At the r2SCAN+rVV10 level, the reaction In* + SiCl4(g) → [1 Si in In's place, with 1 Cl adsorbed]* + InCl3(g) at a top In atom (originally bonded to 5 O) on In₂O₃ (bixbyite), (111) surface, no adsorbates (in-plane supercell area: 1.78 nm2) (remark: not checked against measurements) shows an energy change of the conversion reaction of -1.85 eV.
At the RPBE//r2SCAN+rVV10 level, the reaction Hf* + 2 Al(CH3)3(g) → [2 Al in Hf's place, with 2 CH3 adsorbed]* + Hf(CH3)4(g) at a top Hf atom (originally bonded to 6 O) on HfO₂(1̄11) (monoclinic phase, bare surface) (in-plane supercell area: 1.31 nm2) (remark: not checked against measurements; a state may be metastable) shows an energy change of the conversion reaction of 0.68 eV.